## H-covered GaP(001), 2×2 reconstructed, reaction Mg(C5H5)2(g) + H* → MgC5H5* + C5H6(g) (exchange with a surface group; the molecule's C atom bonds to the surface group's H atom, and the rest of the molecule stays on the surface) at a surface P atom, one H on each dimer, 1.18 nm² cell
ωB97M-V//r2SCAN+rVV10 results
remark: not checked against measurements
adsorption energy before reaction (negative if bound): -0.86 eV
reaction energy (from the separated reactants to the separated products): 0.13 eV
reaction energy (from the separated reactants to the adsorbed products, before desorption): -0.32 eV
desorption energy of the gaseous product: 0.45 eV

## clean Si(001)-2x1, reaction SiHCl3(g) → SiCl3* + H* (dissociative adsorption) at the two atoms of one dimer (bare Si and bare Si), 2.36 nm² cell
r2SCAN+rVV10 results
remark: not checked against measurements
adsorption energy before reaction (negative if bound): -0.41 eV
reaction energy (from the separated reactants to the product): -2.48 eV

## clean silicon (001) 2×1 surface with one arsenic atom just beneath the site, reaction AsH3(g) → AsH2* + H* (dissociative adsorption) at the two atoms of one dimer (bare Si and bare Si), 2.36 nm² cell
rev-vdW-DF2//r2SCAN+rVV10 results
remark: not checked against measurements
adsorption energy before reaction (negative if bound): -0.83 eV
reaction energy (from the separated reactants to the product): -2.11 eV

## InN(0001) with adsorbed H, reaction GaH(g) + H* → GaH2* (insertion in a surface bond) at a surface In atom, H on three top atoms in four, 1.30 nm² cell
r2SCAN+rVV10 results
remark: not checked against measurements
adsorption energy before reaction (negative if bound): -2.64 eV
reaction energy (from the separated reactants to the product): -1.70 eV

## InP(100)-(2×2), ending in P dimers with one H each, etch step *PH + HF(g) → F (on 2 In) + *PH-H (HF splitting its H-F bond), 1.39 nm² cell
r2SCAN+rVV10 results
remark: not checked against measurements
adsorption energy before reaction (negative if bound): -0.38 eV
reaction energy (from the separated reactants to the product): -0.66 eV

## hydrogen-terminated 4H-SiC (0001) with bilayer-height steps, reaction SiH4(g) + H* → SiH3* + H2(g) (exchange with a surface group; the molecule's Si atom gives one of its own H atoms to the leaving group, and takes the surface's) at a surface C atom at a step's edge, 2.62 nm² cell
HSE06-D3(BJ)//r2SCAN+rVV10 results
remark: not checked against measurements
adsorption energy before reaction (negative if bound): -0.30 eV
reaction energy (from the separated reactants to the separated products): 0.23 eV
reaction energy (from the separated reactants to the adsorbed products, before desorption): 0.19 eV
desorption energy of the gaseous product: 0.04 eV

## α-cristobalite SiO2(101) with 4.9 single Si-OH groups per nm², etch step (*O)3SiF + H2O(g) → (*O)2SiF(OH) + *OH (H2O breaking the Si-O back bond), 1.63 nm² cell
r2SCAN+rVV10 results
remark: not checked against measurements
adsorption energy before reaction (negative if bound): -0.69 eV
reaction energy (from the separated reactants to the product): 0.41 eV
reaction energy (from the separated reactants to the product, at the best site found): -0.19 eV

## fluorinated monoclinic HfO2(-111) surface at a F coverage of 18.3 nm⁻², ligand transfer F* + AlCl(CH3)2 → Cl* + AlF(CH3)2, which hands Cl to a top Hf atom (originally bonded to 5 F and 3 O; already with 2 Cl in place of as many F; already 2.8 Å from its original site), 1.31 nm² cell
RPBE//r2SCAN+rVV10 results
remark: not checked against measurements; the starting surface has a lower form; the surface is metastable, as it has a lower form
adsorption energy before reaction (negative if bound): -0.33 eV
reaction energy (from the separated reactants to the separated products): 0.09 eV
reaction energy (from the separated reactants to the adsorbed products, before desorption): -0.41 eV
desorption energy of the gaseous product: 0.50 eV